First-principles data

[r2SCAN on r2SCAN+rVV10 geometries] Ir(111) slab with a p(2×2) array of O adatoms in threefold fcc positions (¼ monolayer), surface Ir atom (bonded to H and 9 Ir; 1.2 Å below the adsorbate-free surface's top heavy atom) beside intact adsorbed AlH3(NMe3), θ = 0.98 nm⁻² (remark: at best metastable, as a reacted form is lower): ground-state Bader charge of Ir = -0.04 e, q_Bader(Ir) with the core hole (hole charge included) = -0.20 e